amorphous InGaZnO4, O atom (bonded to 3 In and 1 Ga at 1.91 to 2.22 Å), defect-free, quenched sample 4 by r2SCAN (remark: such values missed their lab check; a learned potential made the glass) -> ¹⁷O quadrupolar coupling constant C_Q 1.97 MHz, η<sub>Q</sub> 0.55
dehydrated amorphous SiO<sub>2</sub> with strained, exposed Si sites and 1.4 free OH/nm², Hf atom (in C3H9HfO3; bonded to 3 O, and to 3 O of the surface) of reacted Hf(OMe)4 (split into C3H9HfO3 (on O and Si) and CH3O (on Si)), coverage 0.69 per nm² by HSE06 ΔSCF on r²SCAN+rVV10 geometries (remark: its lab check passed, but had no case like this; one small patch, and a learned potential made the glass; the surface is metastable, as it has a lower form; its calibration, in a metal, may not carry over; other products may be lower; less sure for a transition metal in a compound) -> Hf 4f7/2 core-electron binding energy (CEBE) from the adsorbate-free substrate's vacuum level on a scale anchored to one measured line 21.84 eV